wurtzite Al0.75Sc0.25N in which Be replaces 4.17% of the cations and O replaces 4.17% of the anions, cell and ions relaxed to zero stress, one Al34Sc12Be2N46O2 SQS cell, single ferroelectric domain by r2SCAN+rVV10 (remark: not checked against measurements) => piezoelectric stress coefficient e33 2.31 C/m², piezoelectric stress coefficient e31 -0.68 C/m², piezoelectric stress coefficient e15 -0.25 C/m², e31,f -1.89 C/m²
interstitial F at the metastable form of the coincidence interface of C54 TiSi2(001) with N-terminated wurtzite AlN(000-1), most stable interstitial site, one solute atom per 0.79 nm², matched at 4:9 surface cells, rotated by 0.1°, AlN strained by 2.5% and 1.9%, with a the shortest axis and c the longest by r2SCAN (remark: not checked against measurements; an idealized interface, with no sites tried inside the AlN; the clean interface may be only metastable) => solute segregation energy from a bulk interstitial position in TiSi2 (negative for binding) -3.79 eV